DFT results

formula  symmetry  case  functional  remark  electron affinity (EA) [eV]
In6Te2SSe3  -  sheet  revPBE  doubtful  4.24
tantalum pentoxide  -  (010)-cut slab, about 13 Å thick  GGA-PBE  -  4.65
GaAlO3  R-3  (11-20)-oriented surface, 4.9 Å film  HSE06@PBE  -  4.50
chalcopyrite silver indium telluride  -  (110)-oriented surface, 7.0 Å film  HSE06@PBE  -  4.03